First-principles data

Calculations on the initial uptake of tricarbonyl(trimethylenemethane)ruthenium with no inhibitor on uncovered NiAl(110) compared with amorphous SiO2 having an OH density of 4.1 nm⁻² (P_prec = 10 Pa) with transition-state theory on rev-vdW-DF2//r²SCAN+rVV10 (no better than guessing on published processes) (remark: this method missed its lab check on sticking probabilities; first steps on ideal surfaces, not a film's selectivity; one patch of a glass that a learned potential made; the reference surface relaxed to a lower form; the slab has a lower form; this approach missed its lab check on selectivity; uptake on NiAl(110) may be too high) yield a log10(rate on NiAl(110) / rate on SiO2) at 150 °C of 8.7.